Simulation summary

| compound | symmetry | functional | electron mass (in the ab plane) [m_e] |
|---|---|---|---|
| rubidium yttrium zinc chloride (RbYZnCl6) | P-31c, #163 | r2SCAN+rVV10 | 1.1 |